Computed values

Nb2FeNi9 (P4/mmm), on the lattice of Zr2FeNi9 by PBEsol -> density of states within about 0.4 eV of the Fermi level 1.163 states/eV per atom, spin polarisation near the Fermi level -26.27 %, largest spin moment on one atom 3.029 μB
La3Ag2NiGa2Sn (Imm2) by r2SCAN -> density of states within about 0.4 eV of the Fermi level 0.619 states/eV per atom, energy relative to the Amm2 order 3.518 meV/atom
In9SnBi2 (P4/mmm), (001)-plane biaxial strain: -1% by r2SCAN -> density of states within about 0.4 eV of the Fermi level 0.472 states/eV per atom
Nb2MnPt9 (P4/mmm) by r2SCAN -> density of states within about 0.4 eV of the Fermi level 0.488 states/eV per atom, spin polarisation near the Fermi level 0.64 %, largest spin moment on one atom 4.221 μB
Zr2Hf4TaMoGe4 (I4mm) by N12 -> density of states within about 0.4 eV of the Fermi level 0.678 states/eV per atom
TiVO4 (Pmc2_1), biaxially strained by +1.5% in the (001) plane, cell otherwise fixed by PBEsol+U -> density of states within about 0.4 eV of the Fermi level 0.040 states/eV per atom, spin polarisation near the Fermi level 99.99 %, largest spin moment on one atom 1.113 μB
PtNiGe2 (Pm), -2.4% biaxial strain in the (100) plane by PBEsol -> density of states within about 0.4 eV of the Fermi level 0.331 states/eV per atom, energy relative to the unstrained cell 13.05 meV/atom, mean in-plane stress, positive in tension -5.918 GPa
Ni3Ag5 (Cmmm), ↑↓↑↓ spin stacking of (100) planes by PBEsol -> density of states within about 0.4 eV of the Fermi level 1.244 states/eV per atom, largest spin moment on one atom 0.239 μB, energy relative to the ferromagnetic start -0.85 meV per Ni atom
Nb4Mn4Ni4Tl3Ga (P-43m) by PBEsol+SOC (remark: not the ground state) -> density of states within about 0.4 eV of the Fermi level 1.164 states/eV per atom, largest spin moment on one atom 1.751 μB, largest orbital moment on one atom, in size 0.016 μB
CrN (I4/mmm), -1% [100] uniaxial strain by TASK -> density of states within about 0.4 eV of the Fermi level 0.277 states/eV per atom, largest spin moment on one atom 2.771 μB; vs measured: unstrained CrN (phase not stated): ordered moment 2.4 μB (for Cr, 77 K)
ZrNbCN (P4/mmm) by r2SCAN -> density of states within about 0.4 eV of the Fermi level 0.351 states/eV per atom
orthorhombic TiPd martensite by LDA -> density of states within about 0.4 eV of the Fermi level 1.162 states/eV per atom
CsTlTcFCl5 (P4_2mc) by HSE06 (remark: doubtful: the cells may be in different spin or electronic states, so their differences needn't come from the stated change) -> density of states within about 0.4 eV of the Fermi level 0.339 states/eV per atom
Ta4CoNi (Cmme) by PBEsol -> density of states within about 0.4 eV of the Fermi level 0.911 states/eV per atom
SnMo3S6Te2 (P3m1) by HSE06+D3(BJ) -> density of states within about 0.4 eV of the Fermi level 0.051 states/eV per atom
Rh3Ni3Ru2Al8 (P4/mmm), -0.5% biaxial strain in the (001) plane by PBEsol -> density of states within about 0.4 eV of the Fermi level 0.348 states/eV per atom, energy relative to the unstrained cell 0.560 meV/atom, mean in-plane stress, positive in tension -1.625 GPa
ordered VS0.8Se1.2 (P3m1), -2.4% [1-100] uniaxial strain by HSE06+D3(BJ) -> density of states within about 0.4 eV of the Fermi level 0.408 states/eV per atom
CrWMn2Rh12 (I4/mmm) by v2-sregTM -> density of states within about 0.4 eV of the Fermi level 0.991 states/eV per atom, spin polarisation near the Fermi level 27.24 %, largest spin moment on one atom 3.426 μB
PdAg2Cu3Sn6 (P3m1), +2% [0001] uniaxial strain by SCAN+rVV10 -> density of states within about 0.4 eV of the Fermi level 0.351 states/eV per atom
TaW2Mo8 (C2/m) by optB86b-vdW -> density of states within about 0.4 eV of the Fermi level 0.560 states/eV per atom
BaPbTiNbO6 (I4/mmm), at 1.5 gigapascals by r2SCAN -> density of states within about 0.4 eV of the Fermi level 0.235 states/eV per atom
Rb2MoWCl12 (R-3m), +4.5% biaxial strain in the (0001) plane, other dimensions held by r2SCAN (remark: doubtful: the average over energy may be far from the value at the Fermi level itself, and can even change the other way) -> density of states within about 0.4 eV of the Fermi level 0.464 states/eV per atom
Co6Zn3Al2Ga (Cmmm), in the unit cell of Ir6Zn3Al2Ga by HSE06 -> density of states within about 0.4 eV of the Fermi level 0.336 states/eV per atom
Hf3Te (I-4) by OFR2 -> density of states within about 0.4 eV of the Fermi level 0.647 states/eV per atom
Ca2MgTl4Al2 (P-1) by BEEF-vdW -> density of states within about 0.4 eV of the Fermi level 0.425 states/eV per atom
ZrMoSi (Pnma) by vdW-DF-cx -> density of states within about 0.4 eV of the Fermi level 0.483 states/eV per atom
CuAuLi8 (I4_1/a), (001)-plane biaxial strain: -0.5% by optPBE-vdW -> density of states within about 0.4 eV of the Fermi level 0.371 states/eV per atom
CoFeBi2O8 (Cmmm), at 1.5 gigapascals by PBEsol -> density of states within about 0.4 eV of the Fermi level 0.512 states/eV per atom, spin polarisation near the Fermi level -41.03 %, largest spin moment on one atom 2.028 μB
Cr8N (P4_2/mnm) by r2SCAN -> density of states within about 0.4 eV of the Fermi level 0.876 states/eV per atom, shear modulus (Hill average) 127.0 GPa, Young's modulus (Hill average) 330.9 GPa, elastic constant C11 433.8 GPa, elastic constant C12 235.8 GPa, elastic constant C13 169.5 GPa
La2Cu2O5 (Pbam), -2.4% biaxial strain in the (001) plane by PBEsol -> density of states within about 0.4 eV of the Fermi level 0.240 states/eV per atom, mean in-plane stress, positive in tension -6.903 GPa
MgPd2 (Pnma) by HISS -> density of states within about 0.4 eV of the Fermi level 0.162 states/eV per atom
WCo3 (R-3m) by v2-sregTM -> density of states within about 0.4 eV of the Fermi level 0.699 states/eV per atom, spin polarisation near the Fermi level -4.95 %, largest spin moment on one atom 0.515 μB